Calculated properties

r²SCAN, of the electrons alone, at long wavelengths predicts that rhombohedral Li2ScZrN3 (R3m, rhombohedral) has a refractive index of 2.722 and a refractive index anisotropy (Δn) of 0.452.